Simulation summary

* Ga₆N₅P (space group P3m1), under biaxial strain of +2% in the (0001) plane: r2SCAN average DOS within approximately ±0.4 eV of the Fermi level 0.034 states/eV per atom
* L12-ordered Fe₃Au: LDA magnetic moment 1.80 μ_B/atom
* BaHfO₂S (space group P4/mmm), constrained to the PbHfO₂S lattice: PBE me* 0.39 mₑ
* Pb₅Ge₃O₈ (space group Cm): rev-vdW-DF2 lattice parameter along the a axis 4.991 Å, unit-cell edge length b 4.877 Å, c-axis lattice parameter 23.32 Å, density 8.085 g/cm³, mean NN distance 2.109 Å, interaxial angle β in the conventional cell 90.95 °
* Sn₃STe₂ (space group P3̄m1), uniaxially strained by +1% along [0001]: SevenNet-0 (machine-learned potential) lowest optical phonon frequency at Γ (imaginary shown as negative) -58.47 cm⁻¹
* Ta5Nb5Si6 (space group I-4), +1.6% biaxial strain in the (001) plane: PBE perpendicular strain ε⊥ along the (001) normal -1.137 %
* Li₂NaPb (space group Fm3̄m): PBEsol lowest optical phonon frequency at Γ (imaginary shown as negative) 132.7 cm⁻¹
* NiFe (space group R3̄m), under biaxial strain of +0.8% in the (0001) plane: PBE (remark: doubtful) energy difference ΔE with respect to the unstrained lattice 1.329 meV atom⁻¹
* Ge₂Si₅C₅ (space group P3m1), 2 GPa: rev-vdW-DF2 average volume per atom 12.3 Å³/atom
* Pb₃Sn₂TiO₉ (space group Pm), under biaxial strain of -0.8% in the (001) plane: AM05 calculated Eg^dir 1.951 eV
* Sn₂GeSi (space group Pm), uniaxially strained by -2% along [001]: MACE-MPA-0 (machine-learned potential) energy difference ΔE with respect to the unstrained lattice 2.654 meV atom⁻¹, uniaxial stress (tension positive) -1.514 GPa
* half-Heusler yttrium platinum bismuthide, under biaxial strain of -1.5% in the (111) plane: LDA energy difference ΔE with respect to the unstrained lattice 6.455 meV atom⁻¹, average in-plane stress (σxx + σyy)/2 (tensile > 0) -2.963 GPa